With r2SCAN, we obtain for Br substituting for Se (site 2 of 3) in In4S3Se3 (Cm) (1 in 9) a lattice constant a of 13.50 Å, a lattice constant b of 4.142 Å, a lattice constant c of 11.46 Å, a mean distance from the doped site to its 3 nearest neighbours of 2.834 Å and a change in volume per atom of 2.310 %.